First-principles data

HgZn2S3 (#156) by DFT (PBEsol) -> volume 21.1 Å³ per atom